Simulation summary

the appearance of Br⁺ from gaseous BCl2Br under electron impact (co-products: BCl2 + 2 e⁻) was studied in B2GP-PLYP-D3(BJ)//ωB97X-D3(BJ) (remark: not checked against measurements), where its thermodynamic threshold energy at 0 K equals 15.89 eV.
the gas-phase dissociative electron attachment e⁻ + ZrCl3(O2CH) → ZrCl2(O2CH)⁻ + Cl was studied in ωB97M-V//ωB97X-D3(BJ) (remark: not checked against measurements; a ground state's spin is unsure; spin-contaminated), where its thermodynamic threshold energy at 0 K equals 3.55 eV.
the gas-phase dissociative electron attachment e⁻ + Ag(MeCp) → Ag + MeCp⁻ was studied in B2GP-PLYP-D3(BJ)//ωB97X-D3(BJ) (remark: not checked against measurements), where its thermodynamic threshold energy at 0 K equals -0.13 eV.
the gas-phase dissociative electron attachment e⁻ + SeH(iPr) → Se(iPr) + H⁻ was studied in PBE0-D3(BJ)//ωB97X-D3(BJ) (remark: not checked against measurements), where its thermodynamic threshold energy at 0 K equals 2.55 eV.
Within r2SCAN-D4//ωB97X-D3(BJ), the gas-phase dissociative ionization e⁻ + ZnPh2 → ZnPh + Ph⁺ + 2 e⁻ (remark: not checked against measurements) is found to have a thermodynamic threshold energy at 0 K of 11.54 eV.
the gas-phase dissociative ionization e⁻ + ZnMe → Zn⁺ + CH3 + 2 e⁻ was studied in PBE0-D3(BJ)//ωB97X-D3(BJ) (remark: not checked against measurements), where its thermodynamic threshold energy at 0 K equals 10.00 eV.
Within CCSD(T)//ωB97X-D3(BJ), the gas-phase dissociative ionization e⁻ + PO(OMe) → P(OMe)⁺ + O + 2 e⁻ (remark: not checked against measurements) is found to have a thermodynamic threshold energy at 0 K of 15.04 eV.
the gas-phase dissociative electron attachment e⁻ + InMe2(NCO) → InMe(NCO) + CH3⁻ was studied in ωB97M-V//ωB97X-D3(BJ) (remark: not checked against measurements), where its thermodynamic threshold energy at 0 K equals 2.67 eV.